LAK on r²SCAN geometries predicts that a Zn atom (bonded to 4 O at 1.94 to 2.04 Å) (the 3rd highest in coupling of 3 such) in amorphous InGaZnO4 of low density (5.53 g/cm³) (defect-free, quenched sample 1) (remark: such values missed their lab check; a learned potential made the glass) has a ⁶⁷Zn quadrupolar coupling constant C_Q of -23.9 MHz.

HSE06 on r²SCAN geometries gives a Zn atom (bonded to 3 O; 3.60 Å from the defect) at interstitial H (charge -1; as a hydroxyl; nearest metals In at 2.6 Å, Zn at 2.7 Å, In at 2.7 Å, In at 2.7 Å and In at 2.8 Å) in amorphous oxide with a metal composition of In:Ga:Zn = 2:1:2 (remark: such values missed their lab check; a learned potential made the glass; it may ionize in a larger cell; metals trap two of the electrons, and in HSE06 such forms are almost never as stable as charge +1; includes a lasting rearrangement of the glass) a ⁶⁷Zn quadrupolar coupling constant C_Q of 55.4 MHz.

r2SCAN meta-GGA gives a Zn atom (bonded to 4 O; 3.64 Å from the defect) at an O vacancy holding one H (charge -1; as H on metal; the missing O was bonded to 1 In and 3 Zn; nearest metals Zn at 2.0 Å, Zn at 2.1 Å, Zn at 2.4 Å, In at 2.5 Å and Zn at 3.1 Å) in a-InZnO (In:Zn = 1:3) (remark: such values missed their lab check; a learned potential made the glass; it may ionize in a larger cell; metals trap two of the electrons, and in HSE06 such forms are almost never as stable as charge +1; includes a lasting rearrangement of the glass) a ⁶⁷Zn quadrupolar coupling constant C_Q of -20.6 MHz and an electric field gradient asymmetry parameter of 0.85.

HSE06 on r²SCAN geometries gives a Zn atom (bonded to 5 O at 1.93 to 2.31 Å) in amorphous In-Ga-Zn oxide (In:Ga:Zn = 4:1:1) (defect-free, quenched sample 1) (remark: such values missed their lab check; a learned potential made the glass) a ⁶⁷Zn quadrupolar coupling constant C_Q of -21.2 MHz.

r²SCAN with semicore states predicts that a Zn atom (bonded to 5 O at 1.98 to 2.21 Å) in amorphous oxide with a metal composition of In:Ga:Zn = 2:1:3 (pristine, quenched model 2) (remark: such values missed their lab check; a learned potential made the glass) has a ⁶⁷Zn quadrupolar coupling constant C_Q of 14.3 MHz.

LAK on r²SCAN geometries predicts that a Zn atom (bonded to 4 O; to 3 O without the defect; 2.91 Å from the defect) at interstitial H (charge -1; as a hydroxyl; nearest metals Zn at 2.4 Å, Zn at 2.4 Å, In at 2.6 Å, Zn at 2.7 Å and Zn at 2.7 Å) in amorphous oxide with a metal composition of In:Ga:Zn = 1:3:6 (remark: such values missed their lab check; a learned potential made the glass; metals trap two of the electrons, and in HSE06 such forms are almost never as stable as charge +1) has a ⁶⁷Zn quadrupolar coupling constant C_Q of 23.7 MHz.

r²SCAN with semicore states gives a Zn atom (bonded to 4 O at 1.93 to 2.10 Å) in a-InZnO (In:Zn = 1:5) (pristine, quenched model 2) (remark: such values missed their lab check; a learned potential made the glass; the sign means little, as η is near 1) a ⁶⁷Zn quadrupolar coupling constant C_Q of -17.2 MHz.

LAK on r²SCAN geometries gives a Zn atom (bonded to 4 O at 1.85 to 2.27 Å) in a-GaZnO (Ga:Zn = 1:2) (pristine, quenched model 1) (remark: such values missed their lab check; a learned potential made the glass) a ⁶⁷Zn quadrupolar coupling constant C_Q of -35.2 MHz.

r2SCAN meta-GGA gives a Zn atom (bonded to 4 O; 2.61 Å from the defect) at interstitial H (charge -1; as a hydroxyl; nearest metals Ga at 2.4 Å, Zn at 2.6 Å, Zn at 2.8 Å, In at 2.9 Å and Ga at 3.0 Å) in amorphous oxide with a metal composition of In:Ga:Zn = 4:2:3 (remark: such values missed their lab check; a learned potential made the glass; metals trap two of the electrons, and in HSE06 such forms are almost never as stable as charge +1) a ⁶⁷Zn quadrupolar coupling constant C_Q of 18.3 MHz and an electric field gradient asymmetry parameter of 0.71.

r2SCAN meta-GGA predicts that a Zn atom (bonded to 4 O; 2.75 Å from the defect) at interstitial H (charge -1; as H on metal; nearest metals Zn at 1.7 Å, Zn at 1.8 Å, Zn at 2.7 Å, Zn at 3.1 Å and Zn at 3.2 Å) in amorphous oxide with a metal composition of In:Ga:Zn = 5:1:6 (remark: such values missed their lab check; a learned potential made the glass; usually not the lowest form at this charge) has a ⁶⁷Zn quadrupolar coupling constant C_Q of 13.0 MHz and an electric field gradient asymmetry parameter of 0.87.

HSE06 on r²SCAN geometries predicts that a Zn atom (bonded to 4 O; 3.45 Å from the defect) at an O vacancy holding one H (charge +1; as H on metal; the missing O was bonded to 4 Zn; nearest metals Zn at 2.0 Å, Zn at 2.0 Å, Zn at 2.0 Å, Zn at 3.0 Å and Zn at 3.4 Å) in amorphous oxide with a metal composition of In:Ga:Zn = 1:1:4 (remark: such values missed their lab check; a learned potential made the glass; the sign means little, as η is near 1) has a ⁶⁷Zn quadrupolar coupling constant C_Q of -32.8 MHz.

HSE06 on r²SCAN geometries predicts that a Zn atom (bonded to 4 O; 3.42 Å from the defect) at interstitial H (charge +1; as a hydroxyl; nearest metals Ga at 2.5 Å, Zn at 2.6 Å, In at 2.7 Å, Zn at 2.8 Å and In at 3.0 Å) in amorphous oxide with a metal composition of In:Ga:Zn = 2:1:1 (remark: such values missed their lab check; a learned potential made the glass; includes a lasting rearrangement of the glass; the sign means little, as η is near 1) has a ⁶⁷Zn quadrupolar coupling constant C_Q of -27.6 MHz.

LAK on r²SCAN geometries predicts that a Zn atom (bonded to 4 O; 3.98 Å from the defect) at an O vacancy holding two H (charge +2; as one H on metal and a hydroxyl; the missing O was bonded to 2 In and 2 Zn; nearest metals Zn at 2.0 Å, In at 2.1 Å, In at 2.6 Å, Zn at 3.0 Å and Zn at 3.0 Å) in a-InZnO (In:Zn = 1:2) (remark: such values missed their lab check; a learned potential made the glass) has a ⁶⁷Zn quadrupolar coupling constant C_Q of 25.9 MHz.

HSE06 on r²SCAN geometries predicts that a Zn atom (bonded to 4 O and 1 H; to 4 O without the defect; 1.82 Å from the defect) at an O vacancy holding two H (charge +2; as one H on metal and a hydroxyl; the missing O was bonded to 2 Ga and 1 Zn; nearest metals Ga at 1.7 Å, Zn at 1.9 Å, Ga at 2.5 Å, Ga at 3.1 Å and In at 3.5 Å) in amorphous In-Ga-Zn oxide (In:Ga:Zn = 1:3:2) (remark: such values missed their lab check; a learned potential made the glass) has a ⁶⁷Zn quadrupolar coupling constant C_Q of 14.1 MHz.

HSE06 on r²SCAN geometries predicts that a Zn atom (bonded to 4 O; 2.63 Å from the defect) at interstitial H (charge +1; as a hydroxyl; nearest metals Ga at 2.5 Å, Zn at 2.6 Å, In at 2.7 Å, In at 2.9 Å and In at 3.1 Å) in amorphous oxide with a metal composition of In:Ga:Zn = 3:1:1 (remark: such values missed their lab check; a learned potential made the glass) has a ⁶⁷Zn quadrupolar coupling constant C_Q of -17.2 MHz.

LAK on r²SCAN geometries gives a Zn atom (bonded to 3 O; to 4 O without the defect; 2.23 Å from the defect) at interstitial H (charge -1; as a hydroxyl; nearest metals Zn at 2.2 Å, In at 2.4 Å, In at 2.6 Å, In at 2.7 Å and Ga at 3.0 Å) in amorphous oxide with a metal composition of In:Ga:Zn = 3:1:2 (remark: such values missed their lab check; a learned potential made the glass; metals trap two of the electrons, and in HSE06 such forms are almost never as stable as charge +1) a ⁶⁷Zn quadrupolar coupling constant C_Q of 21.7 MHz.

r²SCAN with semicore states gives a Zn atom (bonded to 4 O at 1.99 to 2.18 Å) in amorphous oxide with a metal composition of In:Ga:Zn = 5:1:3 (pristine, quenched model 3) (remark: such values missed their lab check; a learned potential made the glass) a ⁶⁷Zn quadrupolar coupling constant C_Q of 38.6 MHz.

r²SCAN with semicore states predicts that a Zn atom (bonded to 4 O at 1.95 to 2.04 Å) (the higher in coupling of 2 such) in a-InZnO (In:Zn = 1:1) (pristine, quenched model 1) (remark: such values missed their lab check; a learned potential made the glass) has a ⁶⁷Zn quadrupolar coupling constant C_Q of 25.9 MHz.

r2SCAN meta-GGA predicts that a Zn atom (bonded to 4 O at 1.92 to 1.99 Å) in amorphous Ga-Zn oxide (Ga:Zn = 1:5) (defect-free, quenched sample 1) (remark: such values missed their lab check; a learned potential made the glass) has a ⁶⁷Zn quadrupolar coupling constant C_Q of 15.3 MHz and an electric field gradient asymmetry parameter of 0.70.